Calculated properties

Calculations on inverse spinel Zn2SnO4 [Imma] (gap: HSE06, wavelength: 589, thickness: 500) with an independent-particle absorption spectrum (r2SCAN, shifted to HSE06's gap) yield a calculated height of the onset of absorption above the band gap of 1.03 eV, a refractive index at 589 nm of 1.97 and a birefringence at 589 nm of 0.036. In the lab, Zn2SnO4 (Fd-3m) shows a refractive index of 2.

With DFT-r2SCAN, we obtain for an orthorhombic SrZn$_{2}$As$_{2}$(012) slab [Pnma, #62] a surface energy of 0.68 J/m2.

With DFT-r2SCAN, we obtain for the (001) surface of TbNb2Al4 [I4/mmm] a surface energy of 1.92 J/m2.

Calculations on the (010) surface of ZrGe2 [Cmcm] (sites: 1) with RPA, on RPBE's structures yield an adsorption energy of H in the RPA of 0.10 eV.